Simulation summary

1. MgFeAlO4 (space group Imma, No. 74): optPBE-vdW (remark: not the ground state) magnetization M 0.7 μB/atom; vs observed: MgFeAlO4 (spinel, Fd-3m): saturation moment per atom 0.043 μB